G₀W₀@r2SCAN, with spin-orbit coupling where it matters, averaged at 300 K, over all directions gives 8H-SiC an average hole effective mass (G0W0) of 1.22 m_e. As measured, SiC (α, P63mc) has a hole mass of 1 m_e (weighted average).
G₀W₀@r2SCAN, with spin-orbit coupling where it matters, averaged at 300 K, over all directions predicts that ilmenite-type ZnTiO3 (space group #148) has an average hole effective mass (G0W0) of 1.60 m_e.
G₀W₀@r2SCAN, with spin-orbit coupling where it matters, averaged at 300 K, over all directions gives RuOsP8 (space group #163) (start: r²SCAN, carriers: holes) an average hole effective mass (G0W0) of 0.85 m_e.
G₀W₀@r2SCAN, with spin-orbit coupling where it matters, averaged at 300 K, over all directions gives Cd2Ge2AsP3 (space group #5) (start: r²SCAN, carriers: holes) an average hole effective mass (G0W0) of 0.30 m_e.
G₀W₀@r2SCAN, with spin-orbit coupling where it matters, averaged at 300 K, over all directions gives Ba2In3GaP4 (space group #156) (start: r²SCAN, carriers: holes) an average hole effective mass (G0W0) of 0.18 m_e.
G₀W₀@r2SCAN, with spin-orbit coupling where it matters, averaged at 300 K, over all directions predicts that andalusite-type Al2GeO5 has an average hole effective mass (G0W0) of 2.99 m_e.
G₀W₀@r2SCAN, with spin-orbit coupling where it matters, averaged at 300 K, over all directions predicts that ZnInSbTe (space group #160) (start: r²SCAN, carriers: holes) has an average hole effective mass (G0W0) of 0.18 m_e.
G₀W₀@r2SCAN, with spin-orbit coupling where it matters, averaged at 300 K, over all directions predicts that Sr3PbSe2S2 (space group P4/mmm) (start: r²SCAN, carriers: holes) has an average hole effective mass (G0W0) of 0.17 m_e.
G₀W₀@r2SCAN, with spin-orbit coupling where it matters, averaged at 300 K, over all directions predicts that BeAl2O4 (space group #62) (start: r²SCAN, carriers: holes) has an average hole effective mass (G0W0) of 1.60 m_e.
G₀W₀@r2SCAN, with spin-orbit coupling where it matters, averaged at 300 K, over all directions gives Sc2SnS4 (space group #227) (start: r²SCAN, carriers: holes) an average hole effective mass (G0W0) of 0.79 m_e.
G₀W₀@r2SCAN, with spin-orbit coupling where it matters, averaged at 300 K, over all directions predicts that Ca3YGe2SbTeO14 (space group #53) (start: r²SCAN, carriers: holes) has an average hole effective mass (G0W0) of 2.23 m_e.
G₀W₀@r2SCAN, with spin-orbit coupling where it matters, averaged at 300 K, over all directions gives Sr3SnSe2S2 (space group #8) (start: r²SCAN, carriers: holes) an average hole effective mass (G0W0) of 0.20 m_e.
G₀W₀@r2SCAN, with spin-orbit coupling where it matters, averaged at 300 K, over all directions predicts that MgGeO3 (space group R3c) has an average hole effective mass (G0W0) of 2.51 m_e.
G₀W₀@r2SCAN, with spin-orbit coupling where it matters, averaged at 300 K, over all directions predicts that ScGeS3 (space group #162) has an average hole effective mass (G0W0) of 1.73 m_e.
G₀W₀@r2SCAN, with spin-orbit coupling where it matters, averaged at 300 K, over all directions predicts that CuAu-ordered Ga2SbAs (space group P-4m2) has an average hole effective mass (G0W0) of 0.30 m_e.
G₀W₀@r2SCAN, with spin-orbit coupling where it matters, averaged at 300 K, over all directions predicts that Cd2GeSiAs2P2 (space group #1) (start: r²SCAN, carriers: holes) has an average hole effective mass (G0W0) of 0.32 m_e.
G₀W₀@r2SCAN, with spin-orbit coupling where it matters, averaged at 300 K, over all directions predicts that ScGeSe3 (space group R-3) (start: r²SCAN, carriers: holes) has an average hole effective mass (G0W0) of 1.30 m_e.
G₀W₀@r2SCAN, with spin-orbit coupling where it matters, averaged at 300 K, over all directions gives MgGa2N2 (space group #166) (start: r²SCAN, carriers: holes) an average hole effective mass (G0W0) of 0.50 m_e.